{"formula": "Si(001)-2×1 with all other surface sites capped by H", "case": "band of the twist of SiH2 bonded to Cl and Ge (one mode per cell) at the reacting site after the step SiH2Cl2(g) → SiH2Cl* + Cl* (at neighbouring atoms of two dimers in one row (bare Ge and bare Ge)), cell area 2.4 nm²", "xc": "PBEsol", "remark": "not checked against measurements; the product may have lower forms", "infrared intensity (per cell, field normal to the surface) [km/mol]": 2.5}
{"formula": "OH-terminated α-cristobalite SiO₂(101) with 4.9 single Si-OH groups per nm²", "case": "band of the Si-H stretch of SiH2 bonded to two O (2 modes per cell) at the reacting site after the step O-SiH3* + H2O → O-SiH2(OH)* + H2 (earlier: SiH3(NiPr2) binds at O-H and loses NiPr2 as HNiPr2), cell area 1.6 nm²", "xc": "PBEsol", "remark": "not checked against measurements; the product may have lower forms", "infrared intensity (per cell, field normal to the surface) [km/mol]": 36}